V7Fe6 (R-3m), (10-11) surface, 11.9 Å film | PET-OMat-S (machine-learned potential) | surface energy 2.7 J/m²
Nb2W8Mo (C2/m) | r2SCAN meta-GGA | lattice constant a 16.27 Å | lattice constant b 3.181 Å | lattice constant c 7.130 Å | density 16.34 g/cm³ | mean distance to the nearest neighbour 2.733 Å | β of the conventional cell 105.2 °
hexagonal LuAuSi(11-20) (P-6m2, #187), 4.3 Å thick | r2SCAN meta-GGA | work function 4.3 eV
tetragonal Ca₄ZnAl (P4/mmm, #123) | r2SCAN meta-GGA | lattice constant a 3.725 Å | lattice constant c 13.31 Å | density 2.271 g/cm³ | mean distance to the nearest neighbour 3.189 Å | shortest distance between two atoms 3.165 Å